Calculations on Cd_Na in K₃NaCu₂As₂ (Pm) (sublattice concentration 1/4) with r²SCAN yield a lattice parameter a of 6.143 Å, a lattice parameter b of 5.592 Å, a lattice constant c of 6.311 Å, an average of the 14 shortest interatomic distances from the doping site of 3.480 Å and a change in average atomic volume of 0.598 %.
With r²SCAN, we obtain for In₂MnZr₂Se₆(110) (C2/m) (10.9 Å thick layer) a maximum site-projected spin moment of 4.423 μ_B.
Measurements on ZnSe (F-43m) find a band gap of 2.7 eV (p-type). Calculations on ZnSe(112̄0) (R3m) (6.0 Å thick layer) with HSE06 yield a calculated electronic band gap of 3.16 eV.
With HISS, we obtain for YGeBi(001) (Cmcm) (8.3 Å thick layer) a work function of 3.75 eV.
With HISS+SOC, we obtain for ordered InP₀.₆Sb₀.₄(100) (C2) (19.4 Å thick layer) a calculated electronic band gap of 1.45 eV.
With HISS, we obtain for the (11-20) surface of LaZnPS (R-3m) (8.6 Å film) an ionization potential of 4.92 eV.
With r²SCAN, we obtain for a (100) surface slab of Au₂Cu₈Ge (film thickness ~13 Å, plane indexed on the ordered lattice, Ag replacing the outermost Au atoms) a work function of 4.70 eV.
Calculations on TaWIr₆ (P6̄m2) with r²SCAN yield a lattice parameter a of 5.526 Å and a lattice constant c of 4.421 Å.
Calculations on C_N in Al₂NP (Pmc2₁) (sublattice concentration 1/16) with HSE06 yield a calculated max. energy gap near E_F of 1.157 eV and a calculated occupied-unoccupied gap of 0.000 eV.
Calculations on CaRu2GeAs (I4mm) with PBEsol yield a formation energy per atom of -0.60 eV per atom.
With r2SCAN+rVV10, we obtain for Li₂Ba₂ZrS₅(010) (C2/m) (4.0 Å thick layer) an ionization potential of 5.52 eV.
With r²SCAN, we obtain for Cr_Nb (4-fold site) in Nb₅Si₃ (Fmmm) (sublattice concentration 1/20) an electronic DOS in a window of about ±0.4 eV centered on the Fermi energy of 0.387 states/eV per atom, a spin polarisation of the electronic states near the Fermi level of 8.95 %, a net μ_spin per cell of 1.874 μ_B and a maximum site-projected spin moment of 2.372 μ_B.